Simulation summary

HSE06 + SOC run on K₂LiBO₃ [C2], p-type conduction (remark: The holes are so heavy that they may hop rather than move in bands, which the calculation assumes) finished: S (900 K, doping 1e+18 cm⁻³) = 839 μV/K, S (900 K, doping 1e+19 cm⁻³) = 640 μV/K, S (900 K, doping 1e+20 cm⁻³) = 442 μV/K, S (900 K, doping 1e+21 cm⁻³) = 241 μV/K
HSE06 + SOC run on Rb2TeSe4 [C2/m], holes finished: S (900 K, doping 1e+18 cm⁻³) = 748 μV/K, S (900 K, doping 1e+19 cm⁻³) = 550 μV/K, S (900 K, doping 1e+20 cm⁻³) = 353 μV/K, S (900 K, doping 1e+21 cm⁻³) = 158 μV/K
r2SCAN + SOC run on SrMgSn [Pnma], p-type conduction (remark: The undoped crystal's own electrons and holes change the coefficient by 10 μV/K or more up to 10¹⁹ per cm³ at 300 K, up to 10²⁰ at 600 K and up to 10²⁰ at 900 K, and the second set's often at heavier doping and lower temperature too. Those values, of which some even have their sign reversed, hang on the overlap, and on giving electrons and holes the same relaxation time. r2SCAN can close a real gap. HSE06 gives these bands no gap) finished: S (900 K, doping 1e+18 cm⁻³) = -45 μV/K, S (900 K, doping 1e+19 cm⁻³) = -37 μV/K, S (900 K, doping 1e+20 cm⁻³) = 36 μV/K, S (900 K, doping 1e+21 cm⁻³) = 67 μV/K
HSE06 + SOC run on luzonite-type InGa₃N₄, conduction electrons finished: S (900 K, doping 1e+18 cm⁻³) = -408 μV/K, S (900 K, doping 1e+19 cm⁻³) = -218 μV/K, S (900 K, doping 1e+20 cm⁻³) = -76 μV/K